interstitial H near the interface of amorphous Al2O3 on amorphous InGa3Zn2O8, 0.6 Å into the amorphous InGa3Zn2O8 from interface 1, bonded to 1 O at charge +1, bonded to 1 Zn at charge -1, Fermi level at the VBM of amorphous InGa3Zn2O8, against H2 molecules
functional: HISS
remark: one site in one model; its depth differs with its charge; not checked against measurements
formation energy (charge +1): -3.87 eV

gas-phase dissociation AlCl(SMe) → AlCl + SMe
functional: B2GP-PLYP-D3(BJ)//ωB97X-D3(BJ)
remark: not checked against measurements
bond dissociation energy at 0 K: 1.80 eV

one K atom on free-standing monolayer 1H-MoSe2 with one Mo vacancy
functional: HSE06+rVV10 on r²SCAN+rVV10 geometries
remark: the same calculation in r2SCAN+rVV10 missed its lab check
binding energy (at its deepest site, against the free atom, positive if bound): 2.95 eV
energy relative to the free atom (at the transition state for passing through): -0.72 eV
energy relative to an adatom on the pristine sheet (at its deepest site): -1.37 eV
energy relative to an adatom on the pristine sheet (at the transition state for passing through): 0.86 eV

Y5Ir2 (space group C2/c), r2SCAN structure, axes b < c < a
functional: r²SCAN + SOC + Boltzmann transport with a constant mean free path
remark: the same calculation in r2SCAN missed its lab check
apparent carrier density from the size of the mean Hall coefficient at 295 K: 4.93 ×10²² cm⁻³
Hall mobility at 295 K per nm of mean free path: 0.268 cm²/(V s)

gas-phase reaction SiF3(OiPr) → SiF3(OH) + propene
functional: ωB97M(2)//PBE0-D3(BJ)
remark: not checked against measurements
activation enthalpy at 298 K (one step): 226.6 kJ/mol

amorphous oxide of In and Zn in the atomic ratio 1:1, O atom (bonded to 3 In and 1 Zn at 1.98 to 2.33 Å), pristine, quenched model 2
functional: HSE06 on r²SCAN geometries
remark: such values missed their lab check; a learned potential made the glass
quadrupole coupling C_Q of ¹⁷O: -2.74 MHz

As vacancy near the interface of Al2O3 on cation-terminated In0.5Ga0.5As(001), (2 Ga, 2 In)-coordinated site in In0.5Ga0.5As, d = 1.9 Å from interface 2, lower cation-terminated (001) face in contact with Al2O3
functional: HSE06
remark: one site in one model; one charge is only metastable; includes a wider rearrangement of the stack; the defect moves or rebonds away from this site; this method missed its lab check
transition level above valence band of In0.5Ga0.5As (+2/+1): -0.18 eV
transition level below conduction band of In0.5Ga0.5As (+2/+1): 0.70 eV
transition level above valence band of amorphous Al2O3 (+2/+1): 1.74 eV
transition level below conduction band of amorphous Al2O3 (+2/+1): 3.70 eV

4H-silicon carbide (space group P6_3mc, #186), Mn_Si, 4H polytype, charge -1, spin 2, on the quasi-cubic site of Si, about Cs symmetry, nucleus: Si with 4 C at 1.83 to 1.90 Å, 3.09 Å from the atom with the most spin, mean of 2 alike, the lower in isotropic coupling's size of 2 such
functional: DD-PBE0 on HSE06 geometries
net spin on the atom (in its Voronoi cell): 0.021 electrons

reaction CHClI⁺(g) → CClI⁺(g) + H(g)
functional: ωB97M-V//ωB97X-D3(BJ)
remark: not checked against measurements
dissociation energy at 0 K: 4.39 eV

gaseous TaF2Cl3, name: trichlorodifluorotantalum
functional: ωB97M-V//ωB97X-D3(BJ)
remark: not checked against measurements
vertical ionization energy: 12.46 eV
adiabatic ionization energy: 10.72 eV
vertical electron affinity: 1.62 eV
adiabatic electron affinity: 2.44 eV
anion vertical detachment energy: 2.93 eV

the reaction Rh(acac)(cod)* → Rh(cyclo[CH2CH2CHCHCH2CHCHCH])(acac)* + H* on Rh(111) precovered with 5.7 NH per nm², 1.57 nm² cell, acac: acetylacetonate, cod: 1,5-cyclooctadiene
functional: harmonic transition-state theory on RPBE//rev-vdW-DF2
remark: may be too fast, as any rise to the separated fragments isn't counted; the reactant is unbound in this method, so this means little
log10 of the forward rate constant in s⁻¹ (200 °C): -26.6
log10 of the forward rate constant in s⁻¹ (300 °C): -20.1
log10 of the forward rate constant in s⁻¹ (400 °C): -15.5

clean MgO(100), Si atom (in H9NSi3; bonded to 4 H and N, and to O of the surface) of reacted trisilylamine (rearranged), adsorbed at an areal density of 0.71/nm²
functional: PBEsol ΔSCF on r²SCAN+rVV10 geometries
remark: not checked against measurements; other products may be lower
core-level Si 2p3/2 binding-energy shift (relative to Si bonded to 3 H and N in gaseous SiH3(NSi2H6)): -2.64 eV

Cl on O's site in amorphous In-Ga-Zn oxide (In:Ga:Zn = 1:1:4), at an O site originally bonded to Ga at 1.84 Å, Zn at 1.99 Å, In at 2.18 Å, Zn at 2.25 Å
functional: HSE06 (relaxed in HSE06)
remark: a learned potential made the glass; not checked against measurements; one site in one model
reaction energy of filling the O vacancy (negative if favourable) (from ½Cl2, charge 0 when empty and +1 when filled, Fermi level at the conduction band minimum): -1.76 eV
reaction energy of filling the O vacancy (negative if favourable) (from ½Cl2, charge +2 when empty and +1 when filled, Fermi level at the conduction band minimum): -2.20 eV

antipolar orthorhombic (Pbca) ZrO2 with Sr on 3.12% of the cation sites and compensating vacancies on 1.56% of the O sites, clamped to the polar phase's (111) plane at 0% biaxial strain, in its own lowest orientation, one quasi-random Zr31SrO63 cell
functional: HSE06 on r²SCAN+rVV10 geometries
remark: not checked against measurements
calculated band gap (counting any defect levels): 5.35 eV

a-In–Ga–Zn–O with cation ratio In:Ga:Zn = 10:1:1, In atom (neighbours O at 2.08, 2.19, 2.23, 2.27 and 2.34 Å; H at 1.84 Å; nearest metal In at 3.25 Å; 1.84 Å from the defect) at interstitial H (charge -1; as H on metal; nearest metals In at 1.8 Å, In at 2.1 Å, In at 2.8 Å, In at 2.8 Å and In at 2.8 Å)
functional: LAK ΔSCF on r²SCAN geometries
remark: not checked against measurements; a learned potential made the glass; usually not the lowest form at this charge; without the cell's charged background, about 0.2 eV higher per unit of positive charge
core-level In 3d binding-energy shift (relative to its element's mean in the defect-free film): 0.04 eV

dissociation of adsorbed Ti(NH)Br into adsorbed Ti(NH) and Br on the N/Ti-terminated TiN(100) surface
functional: harmonic transition-state theory on rev-vdW-DF2
remark: this method missed its lab check on barriers
log10 of the forward rate constant in s⁻¹ (200 °C): -1.0
log10 of the forward rate constant in s⁻¹ (300 °C): 1.4
log10 of the forward rate constant in s⁻¹ (400 °C): 3.0
log10 of the backward rate constant in s⁻¹ (300 °C, per site at unit coverages): 12.8

amorphous oxide of In and Ga in the atomic ratio 1:5, O atom (bonded to 3 Ga at 1.89 to 2.02 Å), pristine, quenched model 2
functional: LAK on r²SCAN geometries
remark: such values missed their lab check; a learned potential made the glass
quadrupole coupling C_Q of ¹⁷O: 5.88 MHz

pristine monoclinic HfO2(-111) slab after swapping 6.9 O atoms per nm² for 2 Br atoms each, 1.31 nm^2 surface supercell
functional: HSE06//r²SCAN+rVV10
remark: a rebuilt layer, which a real surface needn't reach
shift of the vacuum level from the unmodified surface (against the potential deep in the slab): 2.13 eV

gas-phase reaction Ta(NtBu)(NEt2)3 + H2 → Ta(NtBu)H(NEt2)2 + HNEt2
functional: PBE0-D3(BJ)
remark: not checked against measurements
reaction enthalpy at 298 K: 76.4 kJ/mol
reaction entropy at 298 K and 1 bar: 68 J/(mol K)

Si-doped polar orthorhombic HfO2 (Pca2₁) with Si on 3.12% of cation sites, cell and ions relaxed to zero stress, single Hf31SiO64 SQS cell
functional: r²SCAN+rVV10
remark: not checked against measurements
mean optical permittivity: 4.69

oxidation of the Si–Si bond in the silicon cluster model SiH(SiH3)2-SiH3 by ClO⁻ in aqueous solution, one-step oxidation pathway at c_etchant = 1 M, model with 3 additional explicit H₂O
functional: DLPNO-CCSD(T)/CBS//B3LYP-D4 plus ωB97M-V/SMD solvation
remark: this method missed its lab check; the change with temperature is unreliable
log10 of the Eyring rate per bond in s⁻¹ (80 °C, 1 mol/L of etchant): 3.1

diamond cubic silicon (space group Fd-3m, #227), nearest-neighbor Sn_Si–C_i pair, charge +1, spin 1/2, about Cs symmetry, nucleus: Si with 1 C at 1.82 Å and 3 Si at 2.34 to 2.40 Å, 1.82 Å from the atom with the most spin
functional: r²SCAN on HSE06 geometries
remark: sensitive to the k-mesh
net spin on the atom (in its Voronoi cell): 0.012 electrons

Mo (space group Im-3m), Zn on Mo's site next to a vacancy of Mo, in the lowest form on its migration path
functional: RPBE
remark: the same calculation in PBEsol missed its lab check
relaxation volume: -6.7 Å³

wurtzite AlN with Ga on 16.7% of the cation sites, stress-free, one quasi-random Al40Ga8N48 cell
functional: HSE06
remark: not checked against measurements
lattice constant a: 3.117 Å
lattice constant c: 5.009 Å